DFT results

Compound; Symmetry; System; Method; Remark; Result
cubic InAl3N4; No. 221; neutral O interstitial defect, 32-atom host supercell; revTPSS; -; "calculated maximum gap around the Fermi energy 2.449 eV; calculated energy gap between occupied and unoccupied states 2.449 eV"
orthorhombic Ga5BAs6; No. 25; neutral Ga vacancy defect (site 3 of 3), 24-atom cell, chemical potentials of the pure elements; PBE+D3(BJ); doubtful: it includes the strain energy of another functional's geometry; defect formation energy 2.7 eV